With DD-RSH-CAM, we obtain for Ti on Hf's site in HfO2 (Pca21) a nearest-neighbour Ti–O distance, charge state -2 of 2.15 angstrom and a distance of the Ti atom from the lattice site, charge -2 of 0.05 angstrom.